First-principles data

A Zn atom (bonded to 5 O; to 3 O without the defect; 2.26 Å from the defect) at an O vacancy holding one H (charge +1; as H on metal; the missing O was bonded to 1 In and 3 Zn; nearest metals Zn at 1.9 Å, Zn at 2.3 Å, In at 2.6 Å, Zn at 2.9 Å and Ga at 3.2 Å) in melt-quenched amorphous InGaZnO4 (quench rate 270 K/ps) was studied in LAK on r2SCAN geometries (remark: such values missed their lab check; a learned potential made the glass; includes a lasting rearrangement of the glass), where its quadrupole coupling C_Q of ⁶⁷Zn equals 28.8 MHz.
Within DFT-r2SCAN, a Zn atom (bonded to 4 O at 1.92 to 2.09 Å) in non-crystalline In–Ga–Zn oxide with [In]:[Ga]:[Zn] = 3:1:2 (pristine, quenched model 5) (remark: such values missed their lab check; a learned potential made the glass) is found to have a quadrupole coupling C_Q of ⁶⁷Zn of -22.1 MHz and a field-gradient asymmetry η of 0.34.
A Zn atom (bonded to 4 O; 2.86 Å from the defect) at interstitial H (charge -1; as a hydroxyl; nearest metals Zn at 2.6 Å, In at 2.7 Å, In at 2.7 Å, Zn at 2.9 Å and In at 2.9 Å) in non-crystalline In–Ga–Zn oxide with [In]:[Ga]:[Zn] = 2:1:2 was studied in LAK on r2SCAN geometries (remark: such values missed their lab check; a learned potential made the glass; it may ionize in a larger cell; metals trap two of the electrons, and in HSE06 such forms are almost never as stable as charge +1), where its quadrupole coupling C_Q of ⁶⁷Zn equals -23.1 MHz.
Within HSE06 on r2SCAN geometries, a Zn atom (bonded to 4 O at 1.87 to 2.03 Å) in non-crystalline In–Ga–Zn oxide with [In]:[Ga]:[Zn] = 2:2:1 (pristine, quenched model 1) (remark: such values missed their lab check; a learned potential made the glass) is found to have a quadrupole coupling C_Q of ⁶⁷Zn of -30.3 MHz.
Within DFT-r2SCAN, a Zn atom (bonded to 4 O; 2.92 Å from the defect) at an O vacancy (charge 0; the missing O was bonded to 2 In and 2 Zn; nearest metals Zn at 1.6 Å, Zn at 1.8 Å, In at 1.9 Å, In at 2.8 Å and Zn at 2.9 Å) in amorphous In-Zn oxide (In:Zn = 1:3) (remark: such values missed their lab check; a learned potential made the glass) is found to have a quadrupole coupling C_Q of ⁶⁷Zn of 34.8 MHz and a field-gradient asymmetry η of 0.68.
A Zn atom (bonded to 4 O at 1.92 to 2.00 Å) in amorphous In-Ga-Zn oxide (In:Ga:Zn = 5:1:6) (defect-free, quenched sample 2) was studied in DFT-r2SCAN (remark: such values missed their lab check; a learned potential made the glass), where its quadrupole coupling C_Q of ⁶⁷Zn equals 9.9 MHz and its field-gradient asymmetry η equals 0.50.
A Zn atom (bonded to 4 O; 3.65 Å from the defect) at an O vacancy holding one H (charge +1; as H on metal; the missing O was bonded to 1 In and 2 Zn; nearest metals Zn at 1.9 Å, In at 2.1 Å, Zn at 2.4 Å, Zn at 3.0 Å and Zn at 3.0 Å) in non-crystalline In–Ga–Zn oxide with [In]:[Ga]:[Zn] = 1:3:6 was studied in LAK on r2SCAN geometries (remark: such values missed their lab check; a learned potential made the glass), where its quadrupole coupling C_Q of ⁶⁷Zn equals 25.1 MHz.
Within DFT-r2SCAN, a Zn atom (bonded to 4 O; 3.84 Å from the defect) at interstitial H (charge -1; as H on metal; nearest metals In at 2.0 Å, In at 2.0 Å, Zn at 2.8 Å, In at 2.9 Å and In at 3.8 Å) in amorphous ternary oxide containing indium and zinc in a mole ratio of 1 to 1 (remark: such values missed their lab check; a learned potential made the glass; usually not the lowest form at this charge) is found to have a quadrupole coupling C_Q of ⁶⁷Zn of -23.1 MHz and a field-gradient asymmetry η of 0.79.
Within DFT-r2SCAN, a Zn atom (bonded to 4 O at 1.94 to 2.04 Å) in amorphous In-Ga-Zn oxide (In:Ga:Zn = 5:1:3) (defect-free, quenched sample 2) (remark: such values missed their lab check; a learned potential made the glass) is found to have a quadrupole coupling C_Q of ⁶⁷Zn of 17.9 MHz and a field-gradient asymmetry η of 0.25.
A Zn atom (bonded to 4 O; 3.46 Å from the defect) at interstitial H (charge -1; as H on metal; nearest metals Zn at 1.6 Å, Zn at 2.7 Å, Zn at 2.8 Å, Zn at 3.0 Å and Zn at 3.2 Å) in amorphous ternary oxide containing gallium and zinc in a mole ratio of 1 to 5 was studied in DFT-r2SCAN (remark: such values missed their lab check; a learned potential made the glass; usually not the lowest form at this charge; includes a lasting rearrangement of the glass; the sign means little, as η is near 1), where its quadrupole coupling C_Q of ⁶⁷Zn equals 17.6 MHz and its field-gradient asymmetry η equals 0.94.
Within HSE06 on r2SCAN geometries, a Zn atom (bonded to 4 O; 3.76 Å from the defect) at interstitial H (charge -1; as H on metal; nearest metals Zn at 1.6 Å, Zn at 1.7 Å, Zn at 2.7 Å, Zn at 2.8 Å and In at 2.8 Å) in amorphous ternary oxide containing indium and zinc in a mole ratio of 1 to 5 (remark: such values missed their lab check; a learned potential made the glass; usually not the lowest form at this charge) is found to have a quadrupole coupling C_Q of ⁶⁷Zn of -30.1 MHz.
A Zn atom (bonded to 4 O at 1.91 to 2.10 Å) in non-crystalline In–Ga–Zn oxide with [In]:[Ga]:[Zn] = 1:1:2 (pristine, quenched model 2) was studied in HSE06 on r2SCAN geometries (remark: such values missed their lab check; a learned potential made the glass), where its quadrupole coupling C_Q of ⁶⁷Zn equals 37.8 MHz.
A Zn atom (bonded to 4 O; 2.91 Å from the defect) at interstitial H (charge -1; as a hydroxyl; nearest metals Ga at 2.5 Å, Ga at 2.5 Å, Zn at 2.9 Å, Ga at 3.0 Å and Ga at 3.2 Å) in amorphous ternary oxide containing gallium and zinc in a mole ratio of 2 to 1 was studied in LAK on r2SCAN geometries (remark: such values missed their lab check; a learned potential made the glass; metals trap two of the electrons, and in HSE06 such forms are almost never as stable as charge +1; includes a lasting rearrangement of the glass), where its quadrupole coupling C_Q of ⁶⁷Zn equals -35.2 MHz.
Within DFT-r2SCAN, a Zn atom (bonded to 5 O; to 4 O without the defect; 2.68 Å from the defect) at interstitial H (charge +1; as a hydroxyl; nearest metals Zn at 2.4 Å, Ga at 2.5 Å, Zn at 2.7 Å, Zn at 2.7 Å and Zn at 2.7 Å) in non-crystalline In–Ga–Zn oxide with [In]:[Ga]:[Zn] = 1:1:4 (remark: such values missed their lab check; a learned potential made the glass; includes a lasting rearrangement of the glass) is found to have a quadrupole coupling C_Q of ⁶⁷Zn of -17.5 MHz and a field-gradient asymmetry η of 0.30.